formula  space group  method  result
PbGaCl3  No. 12  r2SCAN+rVV10 shifted to the HSE06 gap  n(589 nm) at 3° from the a axis 2.15; refractive index along the b axis at 589 nm 2.17; refractive index at 589 nm approximately along c* 2.19
CaYAl3O7  No. 4  r2SCAN shifted to the HSE06 gap  n(589 nm) at 4° from the a axis 1.72; refractive index along the b axis at 589 nm 1.73; refractive index at 589 nm approximately along c* 1.74
Pb2AcPaS6  No. 146  r2SCAN+rVV10 shifted to the HSE06 gap  ordinary index no at 589 nm (E ⊥ c) 2.78; index of refraction along c at a wavelength of 589 nm 2.70
C5H4O2N2  No. 11  r2SCAN+rVV10 shifted to the HSE06 gap  refractive index along the b axis at 589 nm 1.49; refractive index na at 589 nm 1.89; index of refraction at 589 nm for light polarized perpendicular to the ab-plane 1.92
Cs4Mn3Cl10  No. 139  r2SCAN+U+rVV10 shifted to the HSE06 gap  ordinary index no at 589 nm (E ⊥ c) 1.78; index of refraction along c at a wavelength of 589 nm 1.77
MgHg2Se3  No. 44  r2SCAN+rVV10 shifted to the HSE06 gap  refractive index na at 589 nm 2.95; refractive index along the b axis at 589 nm 2.87; index of refraction along c at a wavelength of 589 nm 2.90
CaPt3O6  Cmmm  r2SCAN shifted to the HSE06 gap  refractive index na at 589 nm 3.33; refractive index along the b axis at 589 nm 3.54; index of refraction along c at a wavelength of 589 nm 3.41
Rb2Al2Si3O10  No. 43  r2SCAN shifted to the HSE06 gap  refractive index na at 589 nm 1.52; refractive index along the b axis at 589 nm 1.53; index of refraction along c at a wavelength of 589 nm 1.53
NaMnBi  No. 129  r2SCAN+rVV10 shifted to the HSE06 gap  ordinary index no at 589 nm (E ⊥ c) 4.21; index of refraction along c at a wavelength of 589 nm 3.92
CdThTeO6  No. 163  r2SCAN shifted to the HSE06 gap  ordinary index no at 589 nm (E ⊥ c) 1.96; index of refraction along c at a wavelength of 589 nm 1.93
ordered Sn0.5Si0.5F3  No. 15  r2SCAN shifted to the HSE06 gap  refractive index along the b axis at 589 nm 1.61; 589 nm refractive index for polarization 40° off the c-axis 1.63; n(589 nm) at 27° from the a axis 1.63
AgPO4  No. 15  r2SCAN shifted to the HSE06 gap  refractive index along the b axis at 589 nm 2.32; n(589 nm) at 39° from the a axis 2.48; 589 nm refractive index for polarization 32° off the c-axis 2.73
K2CAsPO7  P21/m  r2SCAN shifted to the HSE06 gap  n(589 nm) at 24° from the a axis 1.58; 589 nm refractive index for polarization 31° off the c-axis 1.63; refractive index along the b axis at 589 nm 1.64
PbGa2I6  No. 146  r2SCAN shifted to the HSE06 gap + SOC  ordinary index no at 589 nm (E ⊥ c) 2.57; index of refraction along c at a wavelength of 589 nm 2.58
Fe2VO4  No. 12  r2SCAN+U shifted to the HSE06 gap  n(589 nm) at 3° from the a axis 2.49; refractive index at 589 nm approximately along c* 2.60; refractive index along the b axis at 589 nm 2.66
CuVS2  No. 160  r2SCAN shifted to the HSE06 gap  ordinary index no at 589 nm (E ⊥ c) 3.51; index of refraction along c at a wavelength of 589 nm 3.95
CsCrF3  No. 140  r2SCAN+U shifted to the HSE06 gap  ordinary index no at 589 nm (E ⊥ c) 1.61; index of refraction along c at a wavelength of 589 nm 1.56
CaMgSnF6  P312  r2SCAN shifted to the HSE06 gap  ordinary index no at 589 nm (E ⊥ c) 1.62; index of refraction along c at a wavelength of 589 nm 1.60
Na2SrVO(PO4)2  Pnma  r2SCAN+U shifted to the HSE06 gap  refractive index na at 589 nm 1.70; refractive index along the b axis at 589 nm 1.68; index of refraction along c at a wavelength of 589 nm 1.77
Na3MoO3N  No. 31  r2SCAN shifted to the HSE06 gap  refractive index na at 589 nm 1.76; refractive index along the b axis at 589 nm 1.76; index of refraction along c at a wavelength of 589 nm 1.95
LuBiO3  No. 148  r2SCAN shifted to the HSE06 gap  ordinary index no at 589 nm (E ⊥ c) 2.32; index of refraction along c at a wavelength of 589 nm 2.29
LiVCl3  No. 12  r2SCAN+U shifted to the HSE06 gap  refractive index at 589 nm approximately along c* 1.75; refractive index along the b axis at 589 nm 1.77; n(589 nm) at 3° from the a axis 1.78
K2PmErTe4  P2/m  r2SCAN+rVV10 shifted to the HSE06 gap  index of refraction at 589 nm for light polarized perpendicular to the ab-plane 2.60; refractive index na at 589 nm 2.94; refractive index along the b axis at 589 nm 2.94
HoScO2Se  No. 11  r2SCAN shifted to the HSE06 gap  index of refraction at 589 nm approximately perpendicular to the bc-plane 2.31; refractive index along the b axis at 589 nm 2.35; 589 nm refractive index for polarization 4° off the c-axis 2.49
C10H16N4O8P2  No. 2  r2SCAN+rVV10 shifted to the HSE06 gap  n(589 nm) at 44° from the a axis 1.55; 589 nm refractive index for polarization 23° off the c-axis 1.81; n(589 nm) at 48° from the a axis 2.31
KHgBr2Cl  P21/m  r2SCAN+rVV10 shifted to the HSE06 gap  589 nm refractive index for polarization 5° off the c-axis 1.86; refractive index along the b axis at 589 nm 1.88; index of refraction at 589 nm approximately perpendicular to the bc-plane 2.03
GdErCl6  No. 5  r2SCAN+rVV10 shifted to the HSE06 gap  index of refraction at 589 nm for light polarized perpendicular to the ab-plane 1.70; refractive index na at 589 nm 1.73; refractive index along the b axis at 589 nm 1.74
Na2PuS3  No. 12  r2SCAN shifted to the HSE06 gap  refractive index at 589 nm approximately along c* 2.43; refractive index along the b axis at 589 nm 2.86; n(589 nm) at 8° from the a axis 3.31
Pa2SnS6  No. 15  r2SCAN+rVV10 shifted to the HSE06 gap  index of refraction at 589 nm approximately perpendicular to the bc-plane 3.04; refractive index along the b axis at 589 nm 3.17; 589 nm refractive index for polarization 8° off the c-axis 3.30
RbCrP2S7  No. 5  r2SCAN shifted to the HSE06 gap  index of refraction at 589 nm for light polarized perpendicular to the ab-plane 2.19; refractive index along the b axis at 589 nm 2.37; refractive index na at 589 nm 2.43
CaMo(BO3)2  No. 15  r2SCAN+U shifted to the HSE06 gap  n(589 nm) at 4° from the a axis 1.98; refractive index along the b axis at 589 nm 2.01; refractive index at 589 nm approximately along c* 2.17
NaCu2AcF8  I422  r2SCAN shifted to the HSE06 gap  ordinary index no at 589 nm (E ⊥ c) 1.49; index of refraction along c at a wavelength of 589 nm 1.51